DFT results

| Crystal | Space group | Functional | Magnetic moment per atom [μB/atom] |
|---|---|---|---|
| AuSr2P | Fm-3m, cubic | r2SCAN+rVV10 | 0.00 |